a Σ11(332) grain boundary in Cu with S in hole 1 and its roomy atom taken out and its tight atom taken out was studied in PET-MAD (a learned potential), where its grain boundary segregation energy per defect equals -0.773 eV and its excess free volume equals 0.809 Å.
a (10-12) Ru GB with S solute in interstitial void 2 was studied in PET-MAD (a learned potential), where its grain boundary segregation energy per defect equals -0.841 eV, its grain boundary energy equals -0.0458 J/m^2 and its excess free volume equals 0.665 Å.
a Σ = 3 (112) boundary in molybdenum with one S_Mo per 2× cell at the site of large free volume was studied in r2SCAN, where its grain boundary segregation energy per defect equals -1.05 eV, its grain boundary energy equals -0.0113 J/m^2, its excess free volume equals 0.588 Å and its area-specific resistance equals 1.129 fΩ m².
Within PET-MAD (a learned potential), a Σ19(116) grain boundary in Cu with C in hole 1 and C for its roomy atom is found to have a grain boundary segregation energy per defect of -1.16 eV, a grain boundary energy of -0.162 J/m^2 and an excess free volume of 0.597 Å.